Q: What does MACE-MPA-0 (machine-learned potential) give for Co<sub>9</sub>AuSn<sub>2</sub> [P-3m1, trigonal]?
A: The frequency of the lowest Γ-point optical mode (negative values denote imaginary frequencies) is 42.38 1/cm.

Q: What does r2SCAN+D3(BJ)-ATM give for C6H4F4Br2As2 [P-1]?
A: The frequency of the lowest Γ-point optical mode (negative values denote imaginary frequencies) is 28.51 1/cm, the orientationally averaged electronic relative permittivity ε<sub>r</sub>,∞ is 2.982 and the n<sub>∞</sub> (orientational average) is 1.727.